- U2NpPuS4 (P-1): DFT (r2SCAN) states at Fermi level with spin-orbit coupling 0.42 per eV per atom
- Y8BiSb5 (I-4): r²SCAN+rVV10 states at Fermi level with spin-orbit coupling 0.57 per eV per atom
- BaY2AgAu2In3 (Amm2): DFT (r2SCAN) states at Fermi level with spin-orbit coupling 0.44 per eV per atom
- Y2IrPdC (P4/mmm): DFT (r2SCAN) states at Fermi level with spin-orbit coupling 0.38 per eV per atom